Computed values

| Compound | Symmetry | Case | Theory | Remark | Result |
|---|---|---|---|---|---|
| monoclinic ZrO2 | - | interstitial O complexed with a Si dopant on a Zr site (O_i–Si_Zr), charge -1, spin 1/2, about C1 symmetry, nucleus: O with 1 Si at 1.63 Å and 1 Zr at 2.26 Å, part of the defect and with the most spin | PBEsol on HSE06 geometries | this charge is never the stable one | isotropic ¹⁷O hyperfine coupling a -65.3 MHz; axial ¹⁷O hyperfine coupling b (A∥ = a + 2b) -71.7 MHz; quadrupole coupling eQVzz/h of ¹⁷O -5.59 MHz; net spin on the atom (in its Voronoi cell) 0.438 electrons |
| β-Ga2O3 | C2/m | Rh on Ga's site, charge +2, spin 1, on the Ga site with 6 O at a mean 2.00 Å, about Cs symmetry, nucleus: O with 3 Ga at 1.92 to 2.10 Å and 1 Rh at 2.01 Å, 2.01 Å from the atom with the most spin, mean of 2 alike | HSE06 | - | isotropic ¹⁷O hyperfine coupling a 0.34 MHz; axial ¹⁷O hyperfine coupling b (A∥ = a + 2b) -2.71 MHz; quadrupole coupling eQVzz/h of ¹⁷O -4.04 MHz; field-gradient asymmetry η 0.57; net spin on the atom (in its Voronoi cell) 0.012 electrons; net p spin on the atom (in its PAW sphere) 0.007 electrons |
| α-Al2O3 | R-3c | Rh on Al's site, charge -1, spin 1/2, about C1 symmetry, nucleus: O with 3 Al at 1.82 to 1.98 Å and 1 Rh at 2.07 Å, 2.07 Å from the atom with the most spin | DD-PBE0 on HSE06 geometries | - | isotropic ¹⁷O hyperfine coupling a -13.3 MHz; axial ¹⁷O hyperfine coupling b (A∥ = a + 2b) -2.56 MHz; quadrupole coupling eQVzz/h of ¹⁷O 2.60 MHz; net spin on the atom (in its Voronoi cell) 0.010 electrons |
| monoclinic HfO2 | P21/c | C on O's site next to In on Hf's site, charge 0, spin 1/2, on the O site with 3 Hf at a mean 2.08 Å, about C1 symmetry, nucleus: O with 4 Hf at 2.12 to 2.26 Å, 2.64 Å from the atom with the most spin | DD-PBE0 on HSE06 geometries | - | isotropic ¹⁷O hyperfine coupling a -11.3 MHz; axial ¹⁷O hyperfine coupling b (A∥ = a + 2b) -3.14 MHz; quadrupole coupling eQVzz/h of ¹⁷O -0.85 MHz; net spin on the atom (in its Voronoi cell) 0.022 electrons |
| rutile (TiO2) | - | Co dopant on a Ti site (Co_Ti), charge +1, spin 1, about C1 symmetry, nucleus: O with 3 Ti at 1.93 to 1.99 Å, 2.83 Å from the atom with the most spin, mean of 2 alike | r2SCAN on HSE06 geometries | this charge is never the stable one; in a test radical the isotropic part was over 25% off the all-electron value | isotropic ¹⁷O hyperfine coupling a -2.01 MHz; axial ¹⁷O hyperfine coupling b (A∥ = a + 2b) -1.74 MHz |
| alpha-quartz SiO2 | - | S dopant on an O site complexed with a Ge dopant on a Si site (S_O–Ge_Si), charge +1, spin 1/2, about C1 symmetry, nucleus: O with 2 Si at 1.62 to 1.63 Å, 3.04 Å from the atom with the most spin | DD-PBE0 on HSE06 geometries | - | isotropic ¹⁷O hyperfine coupling a -12.2 MHz; axial ¹⁷O hyperfine coupling b (A∥ = a + 2b) -3.66 MHz; quadrupole coupling eQVzz/h of ¹⁷O -5.42 MHz; net spin on the atom (in its Voronoi cell) 0.024 electrons |
| ordered Hf0.5Zr0.5O2 | Pc, No. 7 | W dopant on a Hf site complexed with an Al dopant on a Hf site (W_Hf–Al_Hf), polar orthorhombic phase, Hf and Zr in alternate (001) planes, charge -2, spin 3/2, about C1 symmetry, nucleus: O with 1 Zr at 2.11 Å, 1 W at 2.13 Å and 1 Hf at 2.14 Å, 2.13 Å from the atom with the most spin | HSE06 | - | isotropic ¹⁷O hyperfine coupling a 1.89 MHz; axial ¹⁷O hyperfine coupling b (A∥ = a + 2b) 1.65 MHz; net spin on the atom (in its Voronoi cell) 0.094 electrons; net s spin on the atom (in its PAW sphere) -0.001 electrons; net p spin on the atom (in its PAW sphere) 0.017 electrons |
| zircon-type HfSiO4 | - | P dopant on a Si site complexed with a N dopant on an O site (P_Si–N_O), charge +1, spin 1/2, about Cs symmetry, nucleus: O with 1 P at 1.54 Å and 2 Hf at 2.18 to 2.42 Å, 2.42 Å from the atom with the most spin | PBEsol on HSE06 geometries | - | isotropic ¹⁷O hyperfine coupling a 1.15 MHz; axial ¹⁷O hyperfine coupling b (A∥ = a + 2b) -4.79 MHz; quadrupole coupling eQVzz/h of ¹⁷O -4.91 MHz; net spin on the atom (in its Voronoi cell) 0.028 electrons |
| magnesium oxide MgO | - | Re dopant on a Mg site (Re_Mg), charge +1, spin 1, about D4h symmetry, nucleus: O with 5 Mg at 2.10 to 2.13 Å and 1 Re at 2.13 Å, 2.13 Å from the atom with the most spin, mean of 4 alike | r2SCAN on HSE06 geometries | in a test radical the isotropic part was over 25% off the all-electron value | isotropic ¹⁷O hyperfine coupling a -3.22 MHz; axial ¹⁷O hyperfine coupling b (A∥ = a + 2b) -3.46 MHz |